With rev-vdW-DF2//r2SCAN+rVV10, we obtain for the reaction Ga* + 3 F* + Si(CH3)3(OCH3)(g) → Ga vacancy + GaF2(OCH3)(g) + SiF(CH3)3(g) at a top Ga atom (originally bonded to 5 F) on GaF3(01-12) at its fivefold site (2.01 nm² cell) (remark: r2SCAN+rVV10 missed its lab check on which materials etch) an overall reaction energy, normalised to the number of atoms removed of 3.41 eV.
Calculations on the reaction Al* + 3 F* + 2 Zn(C2H5)2(g) → Al vacancy + AlF(C2H5)2(g) + 2 ZnF(C2H5)(g) at a top Al atom (originally bonded to 3 F and 3 O) on fluorinated α-Al2O3(0001) with 10.2 F/nm² (in a rebuilt form of the surface, 1.37 nm² cell) with r2SCAN+rVV10 (remark: this method missed its lab check on which materials etch; the starting site has a lower form; the surface has many rebuilt forms, and lower ones may exist) yield an overall reaction energy, normalised to the number of atoms removed of 6.10 eV.
Calculations on the reaction Al* + 3 F* + NH3(g) → Al vacancy + AlF3(NH3)(g) at a top Al atom (originally bonded to 4 F and 2 O) on a-AlOF (in a rebuilt form of the surface, 1.39 nm² cell) with r2SCAN+rVV10 (remark: not checked against measurements; one site of one small amorphous model) yield an overall reaction energy, normalised to the number of atoms removed of 3.71 eV.
With rev-vdW-DF2//r2SCAN+rVV10, we obtain for the etch reaction 1/2 Y2O3(s) + 3 HCl(g) + pyridine(g) → YCl3(py)(g) + 1.5 H2O(g) (py = pyridine) of Y2O3 (bulk) [Ia-3] (remark: only r2SCAN+rVV10 has a lab check's verdict) an overall reaction energy, normalised to the number of atoms removed of -0.44 eV.
Calculations on the reaction In* + 3 F* + Zn(C2H5)2(g) → In vacancy + InF2(C2H5)(g) + ZnF(C2H5)(g) at a top In atom (originally bonded to 3 O and 3 F) on F-terminated bixbyite In2O3(111) (3.4 F nm⁻²) (1.78 nm² cell) with ωB97M-V//r2SCAN+rVV10 (remark: r2SCAN+rVV10 missed its lab check on which materials etch) yield an overall reaction energy, normalised to the number of atoms removed of 5.82 eV.
Calculations on the reaction Al* + 3 F* + 2 Sn(acac)2(g) → Al vacancy + AlF(acac)2(g) + 2 SnF(acac)(g) at a top Al atom (originally bonded to 5 F) on (11-20) face of alpha-AlF3 (1.39 nm² cell) with r2SCAN+rVV10 (remark: this method missed its lab check on which materials etch) yield an overall reaction energy, normalised to the number of atoms removed of 2.71 eV.
Calculations on the etch reaction HfF4(s) + 2 PEt3(g) → HfF4(PEt3)2(g) of HfF4 (bulk) [C2/c] with HSE06-D3(BJ)//r2SCAN+rVV10 (remark: only r2SCAN+rVV10 has a lab check's verdict) yield an overall reaction energy, normalised to the number of atoms removed of 0.46 eV.
Calculations on the reaction Ga* + 3 F* + HCOOH(g) → Ga vacancy + GaF2(HCOO)(g) + HF(g) at a top Ga atom (originally bonded to 3 F and 2 O) on fluorinated β-Ga2O3 (010) surface with an F coverage of 11.6 nm⁻² (1.37 nm² cell) with RPBE//r2SCAN+rVV10 (remark: r2SCAN+rVV10 missed its lab check on which materials etch; the surface is metastable, as it has a lower form) yield an overall reaction energy, normalised to the number of atoms removed of 1.95 eV.
Calculations on the reaction Hf* + 4 F* + 2 Si(CH3)3(OCH3)(g) → Hf vacancy + HfF2(OCH3)2(g) + 2 SiF(CH3)3(g) at a top Hf atom (originally bonded to 5 F and 1 O) on amorphous HfO2 with 6.7 F per nm² (1.19 nm² cell) with RPBE//r2SCAN+rVV10 (remark: r2SCAN+rVV10 missed its lab check on which materials etch; one patch of a glass that a learned potential made; the surface is metastable, as it has a lower form) yield an overall reaction energy, normalised to the number of atoms removed of 1.20 eV.
With ωB97M-V//r2SCAN+rVV10, we obtain for the etch reaction NiF2(s) + 2 HCl(g) → NiCl2(g) + 2 HF(g) of bulk NiF2 [P42/mnm] (remark: only r2SCAN+rVV10 has a lab check's verdict) an overall reaction energy, normalised to the number of atoms removed of 2.41 eV.
With rev-vdW-DF2//r2SCAN+rVV10, we obtain for the etch reaction HfF4(s) + 4 C2H6(g) → Hf(C2H5)4(g) + 4 HF(g) of HfF4 (bulk) [C2/c] (remark: only r2SCAN+rVV10 has a lab check's verdict) an overall reaction energy, normalised to the number of atoms removed of 11.87 eV.
With RPBE//r2SCAN+rVV10, we obtain for the reaction Zn* + 2 F* + 2 PMe3(g) → Zn vacancy + ZnF2(PMe3)2(g) at a top Zn atom (originally bonded to 4 F and 1 O) on fluorinated wurtzite ZnO (10-10) surface with an F coverage of 11.9 nm⁻² (1.34 nm² cell) (remark: not checked against measurements; the surface is metastable, as it has a lower form) an overall reaction energy, normalised to the number of atoms removed of 0.21 eV.
With RPBE//r2SCAN+rVV10, we obtain for the reaction Sr* + 2 F* + 2 Al(CH3)3(g) → Sr vacancy + Sr(CH3)2(g) + 2 AlF(CH3)2(g) at a top Sr atom (originally bonded to 7 F) on (111) SrF2 surface (1.29 nm² cell) (remark: r2SCAN+rVV10 missed its lab check on which materials etch) an overall reaction energy, normalised to the number of atoms removed of 6.33 eV.
With rev-vdW-DF2//r2SCAN+rVV10, we obtain for the etch reaction SnF4(s) + HCl(g) → SnF3Cl(g) + HF(g) of SnF4 (bulk) [I4/mmm] (remark: only r2SCAN+rVV10 has a lab check's verdict) an overall reaction energy, normalised to the number of atoms removed of 1.05 eV.
With RPBE//r2SCAN+rVV10, we obtain for the etch reaction PbF2(s) + 2 Hhfac(g) → Pb(hfac)2(g) + 2 HF(g) of PbF2 (bulk) [Fm-3m] (remark: only r2SCAN+rVV10 has a lab check's verdict) an overall reaction energy, normalised to the number of atoms removed of 1.34 eV.
Calculations on the etch reaction InF3(s) + 3 HNMe2(g) → In(NMe2)3(g) + 3 HF(g) of InF3 (bulk) [R-3c] with ωB97M-V//r2SCAN+rVV10 (remark: only r2SCAN+rVV10 has a lab check's verdict) yield an overall reaction energy, normalised to the number of atoms removed of 5.25 eV.